Q: What does PBEsol give for a niobium atom occupying a molybdenum lattice site (Nb_Mo) in tetragonal Mo2RhCo (P4/mmm) (1-in-16 replacement)?
A: The D(E) averaged from about 0.4 eV below to about 0.4 eV above E_F is 0.745 states/eV per atom.